Simulation summary

crystal	symmetry	theory	calculated electronic band gap [eV]
YBaF5	P4/mmm, no. 123	BLYP	6.50